Calculated properties

Crystal & Space group & System & Functional & Remark & Result & observed \\
\hline
Ga4AlN5 & Imm2 & substitutional B on the Ga site (B_Ga) (site 2 of 2), doped with 25% boron & HSE06 & - & calculated largest energy gap near the Fermi level 4.008 eV; calculated energy gap between occupied and unoccupied states 4.008 eV & Al0.2Ga0.8N (alloy, P63mc): optical gap 3.88 eV (film, n-type, on sapphire, from transmission cut-off near 320 nm, nominal composition, optical transmission) \\
MgCdHg8S8Se2 & C2 & - & optPBE-vdW & - & cell volume per atom 28 Å3/atom & - \\
MgY5Sc4 & P4/mmm & - & HISS & - & electronic DOS in a window of about ±0.2 eV centered on the Fermi energy 1.228 states/eV per atom & - \\
CdPb3Ta4O14 & R-3m & - & r2SCAN & - & directionally averaged hole effective mass (harmonic mean) 1.726 mₑ; enthalpy of mixing ΔH_mix from the Fd-3m end members Pb2Ta2O7 and Cd2Ta2O7 -27.46 meV atom⁻¹ & - \\
Ag2Al & C2/m & (100) surface, 19.8 Å film & HSE06 & - & calculated VBM–CBM gap 0.0 eV & - \\
Li2MgCdBi2 & P-4m2 & Ag substituting for Mg, 1 in 4 & PBEsol & - & substitutional energy 1.0 eV & - \\
KHBr2 (100) surface & I4/mcm & film thickness 3.6 Å & HISS+SOC & - & calculated Eg^dir 6.186 eV & - \\
Mg3TiZn8 & P3m1 & substitutional Cd on the Mg site (Cd_Mg) (next to 4 Mg and 12 Zn), 1 out of 9 & PBEsol & - & substitutional energy 0.3 eV & - \\
Sr4Ti2MoRuO12 & I4/mmm & - & OFR2 & - & average electron effective mass 0.74 mₑ & - \\
CaAlF6 (001) surface & Fm-3m & film thickness 8.1 Å & PBEsol & - & specific surface energy 0.3 J m⁻² & - \\
ScRhNiSi3 & C2/m & substitutional Sn on the Si site (Sn_Si) (3-fold site), 1 out of 24 & PBEsol & - & substitutional energy 0.9 eV & - \\
Ta2VO6 & P42/mnm & Pb substituting for Ta, 1 in 8 & HSE06 & not the ground state; doubtful & calculated largest energy gap near the Fermi level 0.390 eV & - \\